First-principles data

cubic Sc2O3 (Ia-3), N on O's site next to N on O's site, charge +3, C1 symmetry
functional: DFT (r2SCAN)
bond length N-N (at the defect): 1.176 Å
net spin moment: 1 μB

a-SiO2 (4.1 OH/nm²), band of the bend of OH bonded to Si (mixed with the Si-O stretch of OH bonded to Si; motion of the slab's own bonds; the higher in wavenumber of 2 such; one mode per cell) at the reacting site after the step O-H* + HfCl4 → O-HfCl3* + HCl, A_cell = 1.5 nm²
functional: rev-vdW-DF2
remark: such values missed their lab check in r2SCAN+rVV10; one small patch, and a learned potential made the glass; the product may have lower forms
harmonic wavenumber: 965 cm-1

gas-phase proton-transfer reaction HfCl2I2 + HI → HfClI3 + HCl
functional: PW6B95-D3(BJ)//ωB97X-D3(BJ)
remark: the same calculation in ωB97M-V missed its lab check on transition metals' reaction enthalpies
reaction enthalpy at 298 K: 13.4 kJ/mol

HF2⁻-mediated Ge–O bond scission in the GeO2 model cluster Ge(OGeH3)(OH)2-OGeH3 in water, 3 additional explicit H₂O, etchant at 1 mol L⁻¹, associative reaction path
functional: ωB97M-V/C-PCM//B3LYP-D4
remark: this method missed its lab check
Gibbs energy of the product complex relative to the separated reactants (25 °C): -6.9 kJ/mol

6-layer stack of BN in Ab Ca Bc Ca Ab Bc stacking, registry given bottom first, anions in caps
functional: r²SCAN+rVV10
spacing between the facing atomic planes of layers 1 and 2 (from the bottom): 3.277 Å
spacing between the facing atomic planes of layers 2 and 3 (from the bottom): 3.260 Å
spacing between the facing atomic planes of layers 3 and 4 (from the bottom): 3.258 Å
spacing between the facing atomic planes of layers 4 and 5 (from the bottom): 3.263 Å
spacing between the facing atomic planes of layers 5 and 6 (from the bottom): 3.277 Å

V_O filled by one H in amorphous In-Sn-O, In:Sn = 1:1, at EF = E_CBM, against ½O2 and ½H2
functional: HSE06 (relaxed in HSE06)
remark: a learned potential made the glass; not checked against measurements
standard deviation over sites of the formation energy (charge +1): 0.43 eV

beta-Ga2O3 (C2/m), Ti on Ga's site, charge 0, spin 1/2, on the Ga site with 6 O at a mean 2.00 Å, about Cs symmetry, nucleus: O with 3 Ga at 1.86 to 2.05 Å and 1 Ti at 2.14 Å, 2.14 Å from the atom with the most spin, mean of 2 alike
functional: hybrid DFT (HSE06)
principal ¹⁷O hyperfine value (smallest in size): -0.53 MHz
principal ¹⁷O hyperfine value (middle in size): 2.65 MHz
principal ¹⁷O hyperfine value (largest in size): 3.33 MHz
core-polarization part of the isotropic ¹⁷O hyperfine coupling: -0.06 MHz

bare α-Al2O3(0001), surface O atom (bonded to 3 Al, and to Si of the adsorbate; level with the adsorbate-free surface's top heavy atom; one of 3 alike) beside reacted SiCl2 (split into Si (on O) and 2 × Cl (on Al)), coverage 0.73 per nm²
functional: PBEsol ΔSCF on r²SCAN+rVV10 geometries
remark: its lab check passed, but had no case like this; other products may be lower
core-level O 1s binding energy (from the vacuum level of the adsorbate-free surface, calibrated to one measured line): 536.39 eV
core-level O 1s binding-energy shift (relative to the substrate's own line): 0.93 eV

MgZnO2:In (space group Pmc2₁) with In substituting 6.25% of Mg, [In_Mg] = 1.3×10²¹ cm⁻³, ordered alloy, periodically repeated neutral dopants, lattice constants fixed at the undoped r2SCAN values
functional: DFT (r2SCAN)
remark: not checked against measurements
change from spin-orbit coupling in the Fermi level's depth in the band (undoped host with as many electrons in rigid bands): 0.000 eV

hydrogenated amorphous silicon carbide (a-SiC:H, 42 at.% H, Si40C44H60 cell), reaction Si-H + HBr → Si-Br + H2 of one molecule with one Si-H bond, at one Si–H bond of length 1.49 Å chosen for an energetically low product, with nearest neighbours 1 H and 3 C for the attacked atom and 1 Si for the leaving atom
functional: PBE0-D3(BJ) on r²SCAN+rVV10 geometries
remark: the same calculation in r2SCAN+rVV10 missed its lab check on reaction energies; the glass is a bond-switching model
reaction energy (from the free gas and the empty glass, with the by-product removed to the gas, negative if favourable): -1.11 eV

the reaction NiCp2* + H* → Ni(Cp)* + CpH* on Ni/Si-terminated NiSi(111) precovered with 2.6 H per nm², 1.54 nm² cell
functional: harmonic transition-state theory on RPBE//rev-vdW-DF2
remark: the layer rearranges into a higher form than its reference, and a lower one may exist; the path may rise further; the barrier may be too low, as DFT didn't follow the whole path; only an estimate, as no saddle converged; may be too fast, as any rise to the separated fragments isn't counted
log10 of the forward rate constant in s⁻¹ (200 °C, per site at unit coverages): 3.3
log10 of the forward rate constant in s⁻¹ (300 °C, per site at unit coverages): 5.0
log10 of the forward rate constant in s⁻¹ (400 °C, per site at unit coverages): 6.2

a-In–Ga–Zn–O with cation ratio In:Ga:Zn = 1:4:1, O atom (bonded to 1 In and 2 Ga; 3.40 Å from the defect) at an O vacancy holding one H (charge +1; as H on metal; the missing O was bonded to 2 Ga and 1 Zn; nearest metals Zn at 1.6 Å, Ga at 1.7 Å, Ga at 3.1 Å, Ga at 3.1 Å and Ga at 3.3 Å)
functional: DFT (r2SCAN)
remark: not checked against measurements; a learned potential made the glass; without the cell's charged background, about 0.2 eV higher per unit of positive charge; with the core hole its sign may differ
initial-state O 1s binding-energy shift (relative to its element's mean in the defect-free film): -0.10 eV
initial-state O 1s binding-energy shift (relative to the same atom without the defect): -0.71 eV

perovskite BaTiO3 with 1 Zn for Ti and 2 La for Ba in 8 formula units, lowest arrangement found, stress-free, space group Cm, pseudocubic axes a ≤ b ≤ c
functional: r²SCAN+rVV10
remark: not checked against measurements
lattice constant a: 3.961 Å
lattice constant b: 3.997 Å
lattice constant c: 3.997 Å
volume per formula unit: 63.27 Å³
mean bond angle at the anions that join octahedra: 172.7 degrees
largest deviation of a cell angle from 90°: 0.3 degrees

4H-silicon carbide, nitrogen–phosphorus defect pair (NC–PSi), 4H polytype, charge 0, Cs symmetry, local vibrational mode: the 2nd highest of 3, mostly of atoms other than the defect's P and N, in a phonon gap
functional: RPBE at r²SCAN's lattice
remark: its lab check passed, but had no case like this
harmonic wavenumber: 690 cm-1

Hf0.5Zr0.5O2:(Y,P) in the polar Pca2₁ phase, on 3.12% and 3.12% of cation sites respectively, cell and ions relaxed to zero stress, single Hf15Zr15YPO64 SQS cell
functional: r²SCAN+rVV10
effective coordination number of P: 4.0
mean bond length of P: 1.567 Å
effective coordination number of O: 3.2
mean bond length of O: 2.097 Å

wurtzite gallium nitride, indium–fluorine defect pair (In_Ga–F_i), charge -1, Cs symmetry, local vibrational mode: the 3rd highest of 7 found about its light atoms, mostly of atoms other than the defect's F
functional: DFT (r2SCAN)
remark: further local modes may be missing
harmonic wavenumber: 794 cm-1
harmonic wavenumber (¹⁵N in place of ¹⁴N at an N 2.32 Å from the defect's F): 773 cm-1

the reaction cyclo[CH(O)CHCHCHCH]* → cyclo[CCHCH(O)CHCH]* + H* on Rh(100)
functional: optB88-vdW//rev-vdW-DF2
remark: not checked against measurements
reaction energy (each species adsorbed separately): 0.54 eV

C vacancy near the interface of a SiO2 layer on 4H-SiC(11-20), site coordinated to 4 Si in the 4H-SiC layer, at a distance of 0.7 Å from interface 1
functional: DFT (r2SCAN)
remark: one site in one model; the defect moves or rebonds away from this site; includes a wider rearrangement of the stack; the same calculation in HSE06 missed its lab check
effective correlation energy U (charge 0): 1.52 eV
effective correlation energy U (charge -1): 0.19 eV

gaseous Ti(PH2)I3
functional: ωB97X-D3(BJ)
dipole moment: 0.46 D

additional O atom in a-Ta39Al14N47, in one cell, at the highest saddle of the easiest endless path, with nearby atoms Ta 2.01, Ta 2.04, Al 2.19 Å away
functional: DFT (r2SCAN)
remark: a learned potential made the glass; no mode is imaginary here, as the unstable one also moves the host
vibrational frequency of O in the fixed host (lowest of three modes): 168 cm⁻¹
vibrational frequency of O in the fixed host (middle of three modes): 322 cm⁻¹
vibrational frequency of O in the fixed host (highest of three modes): 678 cm⁻¹

cubic yttrium oxide (Ia-3), hydrogen–hydrogen defect pair (H_i–H_i), charge -1, spin 1/2, about C3 symmetry, nucleus: Y with 6 O at 2.25 to 2.34 Å, 4.44 Å from the atom with the most spin, mean of 3 alike
functional: hybrid DFT (HSE06)
remark: this charge is never the stable one; the isotropic part lacks core polarization
principal ⁸⁹Y hyperfine value (smallest in size): -1.46 MHz
principal ⁸⁹Y hyperfine value (middle in size): -1.49 MHz
principal ⁸⁹Y hyperfine value (largest in size): -2.13 MHz

WF6 + CH3C(O)OH → W(CH3C(O)O)F5 + HF (protonolysis, gas phase)
functional: PBE0-D3(BJ)//ωB97X-D3(BJ)
remark: the same calculation in ωB97M-V missed its lab check on transition metals' reaction enthalpies
reaction enthalpy at 298 K: 37.3 kJ/mol

heavily doped InSb (F-43m) with 1.56% substitution of Sb by S ([S] = 2.3×10²⁰ cm⁻³), non-SOC calculation, ordered array of charge-neutral dopants, undoped r2SCAN+rVV10 cell parameters
functional: DFT (r2SCAN)
remark: the same calculation in HSE06 missed its lab check
rise of the absorption edge (undoped host with as many electrons in rigid bands): 0.889 eV
optical effective mass (undoped host with as many electrons in rigid bands): 0.161 m_e
unscreened plasma energy (undoped host with as many electrons in rigid bands): 1.39 eV

indium zinc oxide (amorphous, 5 In per 1 Zn), O atom (bonded to 4 In; 3.86 Å from the defect) at interstitial H (charge +1; as a hydroxyl; nearest metals Zn at 2.4 Å, In at 2.6 Å, Zn at 2.7 Å, In at 2.7 Å and In at 2.8 Å)
functional: DFT (r2SCAN)
remark: such values missed their lab check; a learned potential made the glass
quadrupole coupling C_Q of ¹⁷O: 1.12 MHz
field-gradient asymmetry η: 0.75

bare TiN(100), C atom (bonded to 3 H and N; one of 4 alike) of intact adsorbed Hf(NEtMe)4, coverage 0.56 per nm²
functional: RPBE ΔSCF on r²SCAN+rVV10 geometries
remark: its lab check passed, but had no case like this; the hole is probably overscreened in this small cell
core-level C 1s binding energy (from the Fermi level, calibrated to one measured line): 286.44 eV

gas-phase ligand exchange Rh(EtCp)(CO)2 + AlH3 → RhH(CO)2 + AlH2(EtCp)
functional: transition-state theory with Eckart tunneling on ωB97M-V//ωB97X-D3(BJ)
remark: not checked against measurements
log10 of the rate constant in cm³ molecule⁻¹ s⁻¹ (100 °C, high-pressure limit): -19.0
log10 of the rate constant in cm³ molecule⁻¹ s⁻¹ (200 °C, high-pressure limit): -16.6
log10 of the rate constant in cm³ molecule⁻¹ s⁻¹ (300 °C, high-pressure limit): -15.7
log10 of the rate constant in cm³ molecule⁻¹ s⁻¹ (400 °C, high-pressure limit): -15.4

ligand-exchange pathway from ReCl5 + Zn(C2H5)2 to Re(C2H5)Cl4 + Zn(C2H5)Cl in the gas phase
functional: transition-state theory with Eckart tunneling on PW6B95-D3(BJ)//ωB97X-D3(BJ) (ωB97X-V for some structures)
remark: not checked against measurements; overstated, as the saddle lies below the reactants; strong spin-orbit coupling is left out
log10 of the rate constant in cm³ molecule⁻¹ s⁻¹ (100 °C, high-pressure limit): -12.5
log10 of the rate constant in cm³ molecule⁻¹ s⁻¹ (200 °C, high-pressure limit): -13.2
log10 of the rate constant in cm³ molecule⁻¹ s⁻¹ (300 °C, high-pressure limit): -13.6
log10 of the rate constant in cm³ molecule⁻¹ s⁻¹ (400 °C, high-pressure limit): -13.8

Ti diffusion along the Σ13 (31-40)[0001] symmetric tilt grain boundary in hcp Ru
functional: DFT (PBEsol)
remark: the same calculation in r2SCAN missed its lab check
energy of the substitutional Ti above the most stable state of Ti there: 0.00 eV
energy of the pair of substitutional Ti and a vacancy on Ru sites above the most stable state of Ti there: 1.60 eV
energy of the Ti interstitial or interstitialcy above the most stable state of Ti there: 2.33 eV

a shorted capacitor of wurtzite Al0.67Sc0.33N (0001) on Mo(110) and under Ru(0001), 8 cation planes thick, ordered alloy with zigzag chains of the rarer cation, bcc Mo and hcp Ru strained to fit the film, abrupt single-domain model
functional: r²SCAN+rVV10
remark: not checked against measurements; such voltages were far off in lab checks, mostly with the wrong sign
built-in voltage (top electron barrier minus bottom, at zero displacement field): 0.37 V

aqueous [Pd(CH2N5)(CH3N5)(OH)(H2O)] complex, square planar, singlet, ligand bound by 2 ring N, protonated at ring N; ligand, in any protonation state: 5-aminotetrazolate
functional: ωB97M-V/SMD//B3LYP-D4 with no outer waters
intrinsic atomic orbital charge on Pd: 0.92 e
intrinsic atomic orbital charge on the CH3N5 ligand: 0.19 e
intrinsic atomic orbital charge on the CH2N5 ligand: -0.64 e
intrinsic atomic orbital charge on the hydroxide ligand: -0.58 e
intrinsic atomic orbital charge on the water ligand: 0.11 e
intrinsic atomic orbital charge on the most positive H: 0.437 e

MgCl2(10-14), reaction Mg(CH3COO)* + Cl* → Mg vacancy + MgCl(CH3COO)(g) at a top Mg atom (originally bonded to 5 Cl), 1.56 nm² cell
functional: rev-vdW-DF2//r²SCAN+rVV10
remark: not checked against measurements
desorption energy of the etch product: 3.00 eV

cubic indium phosphide (F-43m), silicon atom occupying a phosphorus lattice site (SiP), charge 0, spin 1/2, about Cs symmetry, nucleus: P with 4 In at 2.56 to 2.57 Å, 4.2 Å from the atom with the most spin, mean of 2 alike
functional: hybrid DFT (HSE06)
remark: sensitive to the k-mesh; the isotropic part lacks core polarization
principal ³¹P hyperfine value (smallest in size): -4.83 MHz
principal ³¹P hyperfine value (middle in size): -6.85 MHz
principal ³¹P hyperfine value (largest in size): 62.9 MHz